Calculated properties

PBEsol on HSE06 geometries predicts that a Zn–H defect pair (Zn_Ga–H_i) in zinc-blende gallium monophosphide in F-43m (charge -1, spin 1/2, about Cs symmetry, nucleus: P with 4 Ga at 2.36 to 2.38 Å, 2.38 Å from the atom with the most spin) (remark: this charge is never the stable one) has a net spin within the atom's Voronoi cell of 0.053 electrons.

PBEsol predicts that diffusion of Cl along the Σ11 (113)[1-10] symmetric tilt GB in fcc Cu (remark: the same calculation in r2SCAN missed its lab check) has a diffusion barrier of the Cl_CuV_Cu pair along [1-10] of 0.97 eV, a diffusion barrier of the Cl_CuV_Cu pair along [33-2] of 1.27 eV, a barrier to chlorine migration by an interstitial or interstitialcy mechanism along [1-10] of 0.55 eV and a barrier to chlorine migration by an interstitial or interstitialcy mechanism along [33-2] of 1.11 eV.

RPBE on r2SCAN geometries predicts that the recoil ejection of Al from the surface of initially bare Al(111), then modified (added O: 14.5 per nm²) (kick along the outward normal to the Al atom, which has 9 Al-Al and 3 Al-O bonds to the surface and lies 0.72 Å below the highest atom, 0.83 nm² cell at 0 K) (remark: the same calculation in r2SCAN missed its lab check on differences between elements' cohesive energies) has an energy to remove a neutral Al atom to infinity without relaxation of 6.62 eV.

r2SCAN+rVV10 gives Al_2/β-Si3N4(10-10), NH2 density 4.5 nm⁻², NH density 4.5 nm⁻² (most stable structure located, not reacted with the substrate) (remark: this method missed its lab check) an energy per atom relative to the bulk metal of 1.91 eV and an energy released per atom on forming the adsorbed cluster from free gas-phase atoms (positive if exothermic) of 1.83 eV.

optB88-vdW//rev-vdW-DF2 gives the surface reaction Ta(CH3)(NH)Cl2* → Ta(NH)Cl2* + CH3* on the N termination of ε-phase TaN(10-11) (remark: this method puts whole depositions too far uphill) a ΔE_r (each adsorbed species calculated separately) of -0.56 eV.

HSE06 predicts that Ba on Hf's site next to interstitial Cu in monoclinic HfO2 in P21/c (charge 0, spin 1/2, about C1 symmetry, nucleus: O with 1 Cu at 1.93 Å and 3 Hf at 2.13 to 2.21 Å, 1.93 Å from the atom with the most spin) has a ¹⁷O HFC principal value A_ii (lowest in magnitude) of -16.9 MHz, a principal component of A(¹⁷O) with the second-largest magnitude of -17.0 MHz, a ¹⁷O A-tensor eigenvalue of largest magnitude of -69.5 MHz and a core-polarisation term of the isotropic ¹⁷O HFCC of 14.1 MHz.

HSE06 (relaxed in HSE06) gives interstitial O in amorphous In-Ga oxide (In:Ga = 3:1) (remark: a learned potential made the glass; not checked against measurements, and a related check on crystals missed) a σ(U) over sites of 0.41 eV.

ωB97X-D3(BJ) gives the product complex of the gas-phase ligand exchange Ta((CH3)3CN)(N(CH3)2)3 + Al(CH3)2Cl → Ta((CH3)3CN)(N(CH3)2)2Cl + Al(N(CH3)2)(CH3)2 (singlet) a r(Ta–N) of the scissile bond of 2.25 angstrom, a bond order (Mayer) of the Ta–N bond broken on going from reactants to products of 0.54, a r(Al–Cl) of the scissile bond of 4.82 angstrom, a bond order (Mayer) of the Al–Cl bond broken on going from reactants to products of 0.00, a separation of the tantalum and chlorine atoms between which the reaction forms a bond of 2.40 angstrom and a Mayer bond order of the Ta–Cl bond formed in the reaction of 0.96.

BEEF-vdW on rev-vdW-DF2 geometries predicts that an ordered monolayer of the alcohol C8H18O (R-OH → RO* + H*, R = octyl, H* on a surface anion) on bare (101)-oriented anatase TiO2 substrate (remark: this kind of calculation missed its lab check; at one density or more, protons moved, so the layer isn't quite the equation's product) has a packing density with the lowest energy per molecule among 2.58, 3.45 and 5.17 of 3.45 molecules/nm².

rev-vdW-DF2 gives the band of the bend of GeH bonded to three Si (2 modes per cell) at the reacting site after the step SiH4(g) → SiH3* + H* (at neighbouring atoms of two dimers in one row (bare Ge and bare Ge)) on pristine Si(001)(2×1) (simulation cell of 2.4 nm²) (remark: not checked against measurements; the product may have lower forms) an IR intensity per cell with the field normal to the surface of 0.0 km/mol.

r2SCAN predicts that a Ta–Y defect pair (Ta_Hf–Y_Hf) in ordered Hf0.5Zr0.5O2 in Pc (ordered alloy, lowest-energy configuration for each charge state) (remark: the supercell may bias an open shell's anisotropy; not checked against measurements) has a lowest eigenvalue of the elastic dipole tensor in charge state -1, with the Fermi level at the VBM (positive for lattice expansion) of 4.2 eV, an intermediate principal double-force moment of the defect (elastic dipole, positive = expansive), charge -1, Fermi level at the top of the valence band of 7.3 eV and a maximum eigenvalue of the elastic dipole tensor P_ij for q = -1 and E_F = E_VBM (positive = expansive) of 10.8 eV.

r2SCAN on HSE06 geometries gives Ca on Ga's site next to In on Ga's site in beta-Ga2O3 in C2/m (charge 0, spin 1/2, on the Ga site with 6 O at a mean 2.00 Å and the Ga site with 6 O at a mean 2.00 Å, about C1 symmetry, nucleus: Ga with 6 O at 1.94 to 2.08 Å, 4.39 Å from the atom with the most spin) a ⁶⁹Ga quadrupolar coupling constant C_Q of 11.3 MHz and a net spin within the atom's Voronoi cell of 0.000 electrons.

HSE06 on r2SCAN geometries predicts that an In atom (bonded to 6 O at 2.05 to 2.53 Å) in a-InGaZnO (In:Ga:Zn = 2:1:1) (pristine structure from quench run 8) (remark: such values missed their lab check, which had only other elements; a learned potential made the glass) has a QCC C_Q for In-115 of 378 MHz.

r2SCAN on HSE06 geometries gives Cu on the La site (Cu_La) in A-lanthanum(III) oxide (charge -1, spin 1/2, about Cs symmetry, nucleus: La with 7 O at 2.33 to 2.95 Å, 4.01 Å from the atom with the most spin) a net spin within the atom's Voronoi cell of 0.004 electrons.

binary-encounter-Bethe (BEB) theory on G0W0 levels//ωB97X-D3(BJ) predicts that gaseous SiH(OEt) (name: ethoxohydridosilicon) (remark: not checked against measurements) has an electron energy E_max at peak ionization cross section of 70 eV.

ωB97M-V//ωB97X-D3(BJ) gives gaseous Ni(tmeda)(C2H5)Cl (tmeda: tetramethylethylenediamine) (remark: a ground state's spin is unsure) a ΔE(triplet → singlet) of 5.0 kJ/mol.